Computed values

When CsAgB2Br8 [P-3] is calculated with r2SCAN+rVV10, the basal-plane hole effective mass is 2.0 mₑ and the hole effective mass along [001] is 12 mₑ.